[PBEsol] Cs2MgSnTe4 (I-42m): lowest optical phonon frequency at Γ (imaginary shown as negative) = 40.13 1/cm, average high-frequency dielectric constant = 6.636, isotropically averaged refractive index n(λ → ∞) = 2.576
[PET-OMat-S (machine-learned potential)] Mg4PbP2Sb2 (P4/mmm): lowest optical phonon frequency at Γ (imaginary shown as negative) = -41.82 1/cm
[PBEsol] Sn3CuNi2 (R-3c): lowest optical phonon frequency at Γ (imaginary shown as negative) = 81.17 1/cm
[SevenNet-l3i5 (machine-learned potential)] Hf3Ta2NbN6 (hafnium tantalum niobium nitride) (P3m1, trigonal): lowest optical phonon frequency at Γ (imaginary shown as negative) = 54.65 1/cm
[PBEsol] H8As2ClF (F-43m): lowest optical phonon frequency at Γ (imaginary shown as negative) = -131.7 1/cm, average high-frequency dielectric constant = 3.804, isotropically averaged refractive index n(λ → ∞) = 1.950, birefringence (n_e − n_o) = 0.000
[PBEsol] CdLa2MnO6 (cadmium lanthanum manganese oxide) (R-3, rhombohedral): lowest optical phonon frequency at Γ (imaginary shown as negative) = 96.99 1/cm
[PET-OMat-S (machine-learned potential)] Pb3SnHg2Te6 (lead tin mercury telluride) (P3m1, trigonal): lowest optical phonon frequency at Γ (imaginary shown as negative) = -29.94 1/cm
[PET-OMat-S (machine-learned potential)] Ti2IrPtNi2Ga2 (P-4m2, tetragonal): lowest optical phonon frequency at Γ (imaginary shown as negative) = -64.70 1/cm
[PET-OMAD-S (machine-learned potential)] Cu4Pb2SeSTe4 (Cm, monoclinic): lowest optical phonon frequency at Γ (imaginary shown as negative) = 19.98 1/cm
[r2SCAN] alpha-Y2Si2O7, ε_[001] = +1%, uniaxial: lowest optical phonon frequency at Γ (imaginary shown as negative) = 53.09 1/cm, average high-frequency dielectric constant = 3.281, isotropically averaged refractive index n(λ → ∞) = 1.811; vs experiment: unstrained Y2Si2O7 (phase not stated): refractive index = 1.738 (at 589 nm, middle principal value)
[SevenNet-0 (machine-learned potential)] Mg-V-Co compound MgV4Co5 (P4/mmm, tetragonal): lowest optical phonon frequency at Γ (imaginary shown as negative) = 53.18 1/cm
[rVV10] C4H12F4O2S2Sn2 (P-1, triclinic), at 1.5 GPa: lowest optical phonon frequency at Γ (imaginary shown as negative) = 59.93 1/cm